Simulation summary

According to B3LYP-D4/C-PCM with no outer waters, aqueous [Ni(CO3)(H2O)4] (distorted octahedral, triplet, ligand bound by 2 O; ligand, in any protonation state: carbonate) has a bond length from Ni to the ligand's O of 2.058 Å, a shortest bond length from Ni to water of 2.107 Å and a longest bond length from Ni to water of 2.120 Å.